Simulation summary

With LAK on r2SCAN geometries, we obtain for a Zn atom (bonded to 4 O; 3.71 Å from the defect) at interstitial H (charge -1; as a hydroxyl; nearest metals Zn at 2.5 Å, Zn at 2.5 Å, Zn at 2.7 Å, Zn at 3.2 Å and Zn at 3.6 Å) in amorphous InGaZnO4 of low density (5.53 g/cm³) (remark: such values missed their lab check; a learned potential made the glass; it may ionize in a larger cell; metals trap two of the electrons, and in HSE06 such forms are almost never as stable as charge +1; includes a lasting rearrangement of the glass) a quadrupole coupling C_Q of ⁶⁷Zn of 27.8 MHz.